Ag (space group #225), N interstitial defect paired with the vacancy by RPBE (remark: not checked against measurements) → ΔEf relative to the most stable N site 0.55 eV
Pt-Al compound Pt2Al3 (space group #164), N at a vacancy of Pt near Pt on Al's site, on one Al 2d site by r2SCAN (remark: not checked against measurements; a lower pair with a displaced host atom isn't counted) → ΔEf relative to the most stable N site (Pt-rich limit set by E_f = 0 for a native defect) 0.33 eV, ΔEf relative to the most stable N site (Al-rich limit set by E_f = 0 for a native defect) 4.07 eV, ΔEf relative to the most stable N site (midpoint chemical potentials) 1.90 eV
W5Si3 (space group I4/mcm), interstitial N next to a vacancy of W, vacancy on the 16k W site, in a hole beside the vacant site by PBEsol (remark: not checked against measurements; a lower pair with a displaced host atom isn't counted) → ΔEf relative to the most stable N site (W-rich limit set by E_f = 0 for a native defect) 1.42 eV, ΔEf relative to the most stable N site (Si-rich limit set by E_f = 0 for a native defect) 0.77 eV, ΔEf relative to the most stable N site (midpoint chemical potentials) 0.77 eV